compound  symmetry  functional  remark  speed of sound (longitudinal, polycrystalline) [km/s]  polycrystalline shear wave velocity [km/s]  elastic-constant Debye temperature T$_{D}$ [K]
MnFe  Cmmm  DFT-r2SCAN  doubtful: it relaxed to a cell whose proportions differ from the given one's by over 8%  4.980  2.797  396.8
NbCr$_{3}$C$_{4}$  Pm$\bar{3}$m, No. 221  DFT-PBEsol  -  7.953  4.548  719.4